When interstitial diffusion of N along the (131) twin boundary of the C54 phase of TiSi2 (with a the shortest axis and c the longest) is calculated with DFT (r2SCAN) (remark: not checked against measurements), the energy of the defect at the boundary minus that of the same defect in bulk TiSi2 is -1.00 eV.